Computed values

At the HSE06 level, a substitutional Cd impurity at the Ga site complexed with a Ga vacancy in gallium nitride (GaN) (total magnetic moment 1 μB for q = +1 and 0 μB for q = 0) (remark: the same atoms are lower as another defect; such barriers missed their lab check, and real ones can be far lower) shows a classical capture barrier from the configuration-coordinate curves (electron capture at charge +1) of 0.80 eV, a Marcus capture barrier (electron capture at charge +1) of 0.98 eV and a Marcus capture barrier (hole capture at charge 0) of 0.08 eV.